{"compound": "ordered Sc₀.₁₂₅Al₀.₈₇₅N", "space_group": "Cm", "system": "Ca dopant on an Al site (Ca(Al)), an ordered alloy, on the 2a site with 4 N neighbours at a mean 1.91 Å", "method": "DD-RSH-CAM", "remark": "this charge state isn't settled", "closest calcium–nitrogen distance, charge state +3 [Å]": 2.15, "off-center displacement of Ca (charge state +3) [Å]": 0.36, "closest calcium–nitrogen distance, charge state +1 [Å]": 2.16, "off-center displacement of Ca (charge state +1) [Å]": 0.10, "closest calcium–nitrogen distance, charge state 0 [Å]": 2.17, "off-center displacement of Ca (charge state 0) [Å]": 0.09}